Calculated properties

[r2SCAN meta-GGA] GaAl₃P₃As [Pmm2], lattice parameters set to InAl₃P₃As values: theoretical minimum direct band gap = 1.963 eV
[DFT (PBE)] AuGaBi₂ [P4/mmm] (remark: doubtful): electronic density of states near the Fermi level (within about 0.2 eV) = 0.452 states/eV per atom, average Fermi velocity = 9.748 10⁵ m/s